* gaseous WSCl, name: chlorosulfidotungsten: binary-encounter-Bethe (BEB) theory on G0W0 levels//ωB97X-D3(BJ) (remark: not checked against measurements) peak total electron-impact ionization cross section 13.1 Å², electron energy at the peak of the ionization cross section 62 eV
* reaction Ti(N(CH3)2)2(NH3)(Cp)* → Ti(N(CH3)2)(NH3)(Cp)* + N(CH3)2* on N/Ti-terminated TiN(100): harmonic transition-state theory on optB88-vdW//rev-vdW-DF2 (remark: the same calculation in rev-vdW-DF2 missed its lab check on barriers; the barrier may be too low, as DFT didn't follow the whole path) log10 of the forward rate constant in s⁻¹ (200 °C) 6.1, log10 of the forward rate constant in s⁻¹ (300 °C) 7.1, log10 of the forward rate constant in s⁻¹ (400 °C) 7.9, log10 of the backward rate constant in s⁻¹ (300 °C, per site at unit coverages) 4.5
* regular Si-O bond adjacent to the Si<sub>4</sub>O<sub>5</sub>N<sub>2</sub>/Si(001) interface, 1.3 Å into the Si from interface 2, total charge 0, reaction: Si-O + H2 → Si-H + H-O: r2SCAN+rVV10 (remark: one path at one site in one model; not checked against measurements) energy of the initial state relative to the neutral site alone and H2 in the gas 0.94 eV, energy of the transition state relative to the neutral site alone and H2 in the gas 2.08 eV, energy of the final state relative to the neutral site alone and H2 in the gas 0.99 eV
* SiHCl<sub>3</sub>* on acac-precovered NiSi(111) (mixed Ni–Si termination, 1.9 acac ligands/nm²), 1.54 nm² cell, acac: acetylacetonate: rev-vdW-DF2 net Bader charge on the adsorbate -0.04 e, work function change on adsorption 0.19 eV, highest harmonic wavenumber of the adsorbate 2242 cm-1
* SiO<sub>2</sub>(101) (α-cristobalite, 4.9 single silanols/nm²), band of the O-H stretch of weakly hydrogen-bonded OH bonded to Si (the lower in wavenumber of 2 such; one mode per cell) at the reacting site before the step Ge-O-H* + HfCl4 → Ge-O-HfCl3* + HCl (earlier: GeCl4 binds at O-H and loses Cl as HCl, then H2O replaces the grafted group's Cl with OH, releasing HCl (three times)), 1.6 nm² supercell: r2SCAN+rVV10 (remark: not checked against measurements) infrared intensity (per cell, field normal to the surface) 19 km/mol
* amorphous In-Ga oxide (In:Ga = 1:5), O atom (bonded to 2 In and 1 Ga at 1.92 to 2.05 Å), defect-free, quenched sample 7: r²SCAN (remark: such values missed their lab check; a learned potential made the glass) quadrupole coupling C_Q of ¹⁷O 5.91 MHz, field-gradient asymmetry η 0.51
* BCl<sub>3</sub>/W<sub>2</sub>N(001) (clean surface, tetragonal β-Mo<sub>2</sub>N-type phase), undissociated, 0.68 molecules/nm²: rev-vdW-DF2 (remark: the surface is metastable, as it has a lower form) shortest bond from adsorbate B to surface W 2.29 Å
* aluminum nitride, Pd substituting for Al (PdAl), total spin moment of 3 μB in the 0 charge state and 2 μB in the -1 charge state: r²SCAN (remark: such values missed their lab check) emission width at 0 K (electron capture at charge 0) 0.47 eV, emission width at 0 K (hole capture at charge -1) 0.46 eV